When a Σ13(320) grain boundary in Mo with O in hole 1 is calculated with LDA (CP2K, unrelaxed, basis: double-ζ polarised), the area-specific resistance (ASR) is 0.8211 fΩ m².
We ran PET-MAD (a learned potential, unrelaxed) on Se for Si in plane 2 (site 2, with 4 Si as neighbours) at a contact of amorphous Ni0.50Si0.50 on Si, sample 4 and found that its dopant segregation energy referenced to the bulk is -0.773 eV.